First-principles data

At the PET-OMat-S (machine-learned potential) level, Ge2Si3C3Sn2 (R3m) (remark: doubtful: it includes the strain energy of another functional's geometry) shows a formation enthalpy of 0.40 eV atom⁻¹. According to PBE+D2, Cr2Te3 (R-3) has a formation enthalpy of -0.19 eV atom⁻¹. According to PBE+U, LiLa3MnO7 (P2_1/m) has a formation enthalpy of -3.22 eV atom⁻¹. According to DFT (LDA), Na2PO8I (P3) (remark: doubtful: it includes the strain energy of another functional's geometry) has a formation enthalpy of -1.08 eV atom⁻¹. According to DFT (LDA), In4GaAs5 (I-4m2) has a formation enthalpy of -0.22 eV atom⁻¹. According to DFT (LDA), Ga3Al3PAs5 (P3m1) has a formation enthalpy of -0.41 eV atom⁻¹. According to DFT (LDA), AlGaN2 (P3m1) (remark: doubtful: it includes the strain energy of another functional's geometry) has a formation enthalpy of -1.19 eV atom⁻¹. At the SevenNet-l3i5 (machine-learned potential) level, FeCoMn2B4 (Pm) shows a formation enthalpy of -0.45 eV atom⁻¹. At the LAK level, HfZr3AlN3 (P-6m2) (remark: doubtful: it includes the strain energy of another functional's geometry) shows a formation enthalpy of -1.50 eV atom⁻¹. According to PET-OMat-S (machine-learned potential), NbNi4Sn (F-43m) has a formation enthalpy of -0.17 eV atom⁻¹. At the DFT-PBEsol level, RhCo (P3m1) shows a formation enthalpy of 0.07 eV atom⁻¹. According to rSCAN, Fe3NiP4 (Pm) (remark: doubtful: it includes the strain energy of another functional's geometry) has a formation enthalpy of -0.44 eV atom⁻¹. According to vdW-DF-C09, AgO4I (I-42m) has a formation enthalpy of 0.03 eV atom⁻¹. According to PET-MAD-S 1.6 (machine-learned potential), a 2D sheet of CdBi2SnS6 has a formation enthalpy of -0.35 eV atom⁻¹. At the DFT-r2SCAN level, Ga4P3Sb (Amm2) shows a formation enthalpy of -0.38 eV atom⁻¹. At the PBE+U level, Cs2Cr2P2O7 (Imm2) shows a formation enthalpy of -2.11 eV atom⁻¹. According to PBE+U, EuRh2Ga (P6_3/mmc) has a formation enthalpy of -0.59 eV atom⁻¹. According to DFT-PBEsol, HfZr2TiO8 (I-42m) has a formation enthalpy of -3.41 eV atom⁻¹. At the DFT-PBEsol level, ThCu2Si2 (I4/mmm) shows a formation enthalpy of -0.63 eV atom⁻¹. At the SevenNet-0 (machine-learned potential) level, In4AlSb5 (I-4) shows a formation enthalpy of -0.13 eV atom⁻¹. According to TPSS, CdSnS2 (P4mm) (remark: doubtful: it includes the strain energy of another functional's geometry) has a formation enthalpy of -0.30 eV atom⁻¹. According to SevenNet-l3i5 (machine-learned potential), Ag2CuAl (Pmm2) has a formation enthalpy of -0.06 eV atom⁻¹. According to WC, Ba3HfTi2O9 (Pmm2) (remark: doubtful: it includes the strain energy of another functional's geometry) has a formation enthalpy of -3.42 eV atom⁻¹. According to PET-OMat-S (machine-learned potential), Ba4SbNbS8 (C2/m) has a formation enthalpy of -1.43 eV atom⁻¹.